{"compound": "sublimation 1/2 Hf2(C6H15NSi)2(NMe2)4(s) → HfC10H27N3Si(g) (C6H15NSi has SMILES CC(C)(C)[Si](C)(C)[N-2])", "system": "crystal of discrete molecules packed in P21/c, 2 f.u. in the primitive cell", "method": "rev-vdW-DF2", "remark": "this method missed its lab check on differences between like compounds", "ΔZPVE (solid → vapor) [kJ mol⁻¹]": -1.9}